Simulation summary

crystal, space group, case, method, remark, result
Ag2CdSnTe3S, Cm, -, r2SCAN+SOC, "The undoped crystal's own electrons and holes change the coefficient by 10 μV/K or more up to 10¹⁸ per cm³ at 300 K, up to 10¹⁹ at 600 K and up to 10²⁰ at 900 K, and the second set's often at heavier doping and lower temperature too. Those values, of which some even have their sign reversed, hang on the gap, and on giving electrons and holes the same relaxation time. r2SCAN usually makes a gap too narrow. HSE06 gives these bands a gap of 0.57 eV", 300 K thermoelectric power (TEP) without doping -164 μV/K; 600 K thermoelectric power (TEP) without doping -108 μV/K; 900 K thermoelectric power (TEP) without doping -85 μV/K
Ba2Sr2Fe4O11, Cmmm, at 300 K, r2SCAN+U, -, frequency below which phonons contribute 50% of κ_L in 100 nm grains 85 1/cm; frequency below which phonons contribute 90% of κ_L in 100 nm grains 339 1/cm
ordered AgIn0.5Al0.5Te2, I-4, -, r²SCAN, -, temperature derivative of the energy gap at room temperature -0.23 meV/K; zero-point renormalisation (ZPR) of E_g -41 meV; E_g(300 K) − E_g(static lattice) -88 meV; band gap shift ΔE_g at room temperature relative to 0 K -47 meV; average electronic contribution to the dielectric constant 8.50
polar LiOsO3, -, T = 600 K, r²SCAN, -, force from third-order IFCs as % of that from second-order IFCs at classical thermal displacements 23; percentage contribution of four-phonon processes to the scattering of heat-carrying phonons 15; percentage of lattice thermal conductivity from wave-like tunnelling 7
SnNb3O6, P63/mcm, -, r²SCAN, -, minimum niobium–oxygen bond distance d_min 2.09 angstrom; minimum tin–oxygen bond distance d_min 2.54 angstrom
BaGa4Se7, Pc, -, r2SCAN and r2SCAN+rVV10, -, ε_s 13
Ti2BN, Cmcm, -, r²SCAN, -, bulk resistivity at room temperature 28 micro-ohm cm
Cu3NbTeSe3, R3m, T = 300 K, r²SCAN, -, force from third-order IFCs as % of that from second-order IFCs at classical thermal displacements 20; percentage contribution of four-phonon processes to the scattering of heat-carrying phonons 9; percentage of lattice thermal conductivity from wave-like tunnelling 1
Zn2TeSe, Cm, -, r2SCAN+rVV10 and r2SCAN, -, strongest infrared line wavenumber 195 1/cm; band strength A of the most intense IR absorption 140 km/mol; ΣI_IR 635 km/mol; max. polar LO freq. 236 1/cm
Ba2MnNbO6, I4/mmm, at 600 K, r2SCAN+U, -, phonon frequency at which cumulative κ_lat reaches 50% of the total 83 1/cm; phonon frequency at which cumulative κ_lat reaches 90% of the total 310 1/cm
RbCu3S2, C2/m, -, r²SCAN, -, ε_s 13
CaC4O4, I41/amd, n-type carriers, r2SCAN+SOC, -, max. power factor/τ (T = 300 K) 13 ×10¹⁰ W/(m K² s); max. power factor/τ (T = 600 K) 24 ×10¹⁰ W/(m K² s); max. power factor/τ (T = 900 K) 26 ×10¹⁰ W/(m K² s)
K4Au6S5, P-62c, -, r2SCAN+rVV10 and r2SCAN, -, strongest infrared line wavenumber 150 1/cm; band strength A of the most intense IR absorption 187 km/mol; ΣI_IR 1242 km/mol; max. polar LO freq. 350 1/cm
Li2SrSnS4, I-42m, -, r²SCAN, -, root-mean-square displacement of Li along one axis at 298 K 0.148 angstrom; root-mean-square displacement of Sr along one axis at 298 K 0.115 angstrom; root-mean-square displacement of Sn along one axis at 298 K 0.096 angstrom; root-mean-square displacement of S along one axis at 298 K 0.111 angstrom
Nd(HF)(BF4)2F, P21/m, -, r²SCAN, -, hole Fröhlich coupling constant 17.5; average ħω_LO 51 meV
Au2SeS, Cm, electrons, HSE06+SOC, -, "Seebeck coefficient (1e+18 cm⁻³ doping, 600 K) -490 μV/K; Seebeck coefficient (1e+19 cm⁻³ doping, 600 K) -334 μV/K; Seebeck coefficient (1e+20 cm⁻³ doping, 600 K) -156 μV/K; Seebeck coefficient (1e+21 cm⁻³ doping, 600 K) -43 μV/K"
tetragonal Nb5Ge3, -, T = 600 K, r²SCAN, "metallic, and in good metals electrons carry most of the heat; by r2SCAN, their part is 21 W/(m K) at 300 K; the lattice part leaves out scattering by electrons, so may be too high", lattice thermal conductivity (κ_l) along [100] 4.7 W/(m K); lattice thermal conductivity along the b axis 4.7 W/(m K); κ_L along c 4.5 W/(m K)
CeVO3, P21/c, -, r2SCAN+U, -, vibrational Helmholtz free energy at 50 K 61 meV atom⁻¹; vibrational Helmholtz free energy at 100 K 59 meV atom⁻¹; vibrational Helmholtz free energy at 200 K 50 meV atom⁻¹; vibrational Helmholtz free energy at 298 K 32 meV atom⁻¹; vibrational Helmholtz free energy at 600 K -58 meV atom⁻¹; vibrational Helmholtz free energy at 1000 K -233 meV atom⁻¹
BaYMn2O5, P4/nmm, -, r2SCAN+U, -, √⟨u_c²⟩ of O at 298 K 0.102 angstrom; rms displacement of O perpendicular to c at 298 K 0.084 angstrom
chalcopyrite AgGaSe2, -, -, r²SCAN, -, largest longitudinal piezoelectric stress constant 0.21 C/m2; highest longitudinal piezoelectric charge constant d 5.1 pC/N; maximum shear piezoelectric response d_shear 13.1 pC/N; magnitude of the hydrostatic piezoelectric strain constant 0.0 pC/N; maximum longitudinal piezoelectric voltage coefficient 52.5 mV m/N; highest thickness coupling coefficient k_t² 0.5 %
CuPtPS2, Cmc21, T = 300 K, r²SCAN, -, median phonon mean free path for heat conduction 130 nm; median group velocity of heat-carrying phonons 2.7 km s⁻¹; median τ_ph (heat carriers) 43 ps
NiCrO4, Cmcm, -, r2SCAN+U and HSE06, -, ε_s 7
ZnAs2, I4122, -, r²SCAN, -, max. EO coefficient r_ij 0.21 pm/V; (n³r)_max 11.5 pm/V; maximum n³r/ε with ε along the applied field 0.58 pm/V
λ-LaBO3, -, n-type carriers, r2SCAN+SOC, "The electrons are so heavy that they may hop rather than move in bands, which the calculation assumes", "Seebeck coefficient (1e+18 cm⁻³ doping, 900 K) -908 μV/K; Seebeck coefficient (1e+19 cm⁻³ doping, 900 K) -709 μV/K; Seebeck coefficient (1e+20 cm⁻³ doping, 900 K) -511 μV/K; Seebeck coefficient (1e+21 cm⁻³ doping, 900 K) -313 μV/K"